Simulation summary

With DFT-PBEsol, we obtain for randomly placed Si vacancies in YSi (space group Cmcm) (6.2 per 100 lattice sites, or 12% of the Si sites) an RMS atomic displacement from lattice sites of 0.06 angstrom and a largest principal strain against the perfect crystal at equal volume (in any cell, uncertain by up to 2 points) of 1.9 %. Calculations on randomly placed Ti vacancies in TiAl (space group P4/mmm, #123) (concentration 6% on the titanium sublattice, 2.9 per 100 sites overall) with DFT-PBEsol yield an RMS atomic displacement from lattice sites of 0.03 angstrom and a largest principal strain against the perfect crystal at equal volume (in any cell, uncertain by up to 2 points) of 0.7 %.